- NbNi (space group P4/mmm), on the lattice of VNi: PET-OMat-S (machine-learned potential) minimum optical phonon frequency ω_min at the Γ point (imaginary modes negative) 249.4 cm-1
- cubic In1 Ni2 Ti1 (space group Fm-3m, No. 225): LDA minimum optical phonon frequency ω_min at the Γ point (imaginary modes negative) 128.6 cm-1
- monoclinic Cu3 Sn4 (space group C2/m, No. 12): r²SCAN minimum optical phonon frequency ω_min at the Γ point (imaginary modes negative) 62.44 cm-1
- K2Li2SnTe4 (space group Fmm2): MACE-MPA-0+D3(BJ) (machine-learned potential) minimum optical phonon frequency ω_min at the Γ point (imaginary modes negative) 46.11 cm-1